First-principles data

h-boron nitride, N–O complex (N_B–O_N), at the measured lattice, charge 0, spin 1/2, about Cs symmetry, nucleus: B with 3 N at 1.44 to 1.45 Å, 3.25 Å from the atom with the most spin by r2SCAN on HSE06 geometries (remark: in a test radical the isotropic part was over 25% off the all-electron value) -> isotropic ¹¹B hyperfine coupling constant -0.05 MHz, b(¹¹B) (A∥ = a + 2b) 0.61 MHz